Simulation summary

Within transition-state theory on ωB97M-V//r2SCAN+rVV10 (no better than guessing on published processes), the initial uptake of tetrakis(dimethylamido)hafnium with no inhibitor on Si0.5Ge0.5(100)-(2×1), with one H on each dimer atom versus amorphous HfO2 with 6.7 OH per nm² (precursor at 10 Pa) (remark: r2SCAN+rVV10 missed its lab check on sticking probabilities; first steps on ideal surfaces, not a film's selectivity; one patch of a glass that a learned potential made; this approach missed its lab check on selectivity; uptake on H-terminated SiGe may be too low) is found to have a log10 of the uptake rate on H-terminated SiGe over that on HfO2 (150 °C) of -4.4, a log10 of the uptake rate on H-terminated SiGe over that on HfO2 (250 °C) of -4.8 and a log10 of the uptake rate on H-terminated SiGe over that on HfO2 (350 °C) of -5.0.